Computed values

Crystal  Symmetry  System  Functional  Result  observed
WGeO$_{4}$  No. 123  -  r2SCAN  volume 9.6 Å³ per atom  -
beta′-TiNi$_{2}$Al  -  -  LAK  density of states within about 0.2 eV of the Fermi level 0.831 states/eV per atom; mean Fermi velocity 3.115 10⁵ m/s  -
ordered Ga$_{0.25}$Al$_{0.75}$P$_{0.75}$As$_{0.25}$  No. 6  -  SCAN+rVV10  formation energy -0.62 eV per atom  -
niobyl arsenate  No. 129  -  rSCAN  calculated smallest direct gap 4.092 eV  -
In$_{5}$AlN$_{3}$As$_{3}$  No. 156  -  r2SCAN  formation energy -0.03 eV per atom  -
VWO$_{4}$  No. 26  -  r2SCAN  volume 11.6 Å³ per atom  -
ZrNi$_{3}$Ge$_{2}$Si$_{2}$  No. 6  under +1.8% shear between [010] and [100]  PBEsol  density of states within about 0.2 eV of the Fermi level 0.424 states/eV per atom; energy relative to the unstrained cell 0.847 meV/atom; shear stress 1.104 GPa  -
rock-salt indium(III) phosphide  No. 225  -  r2SCAN  formation energy -0.10 eV per atom  InP (F-43m): formation enthalpy -88.7 kJ/mol (298 K)
Mg$_{5}$Zn$_{2}$Se$_{3}$Te$_{4}$  No. 160  -  PBEsol  mean electron effective mass 0.14 electron masses  -
ordered ZrRhSb$_{0.25}$As$_{0.75}$  No. 215  -  PBEsol  hole mass (harmonic mean over directions) 0.383 m_e  -
sodium metagallate  No. 166  -  r2SCAN  mean electron effective mass 0.30 electron masses  -
MgMoIr$_{2}$  No. 123  -  PBEsol  formation energy -0.32 eV per atom  -
C$_{10}$H$_{18}$Br$_{2}$N$_{4}$Se$_{2}$Sn  No. 2  -  HSE06+D3(BJ)  calculated band gap 4.37 eV  -
C3H9ClSi  P21/m  +5.4% shear strain between [001] and [010]  M08-SO  calculated smallest direct gap 9.103 eV  -
Sc$_{2}$FeAg  No. 123  -  r2SCAN  calculated band gap 0.00 eV  -
TiNb$_{3}$CN$_{3}$  No. 160  (10-10) plane strained biaxially by -1.5%  PBEsol  calculated band gap 0.00 eV  -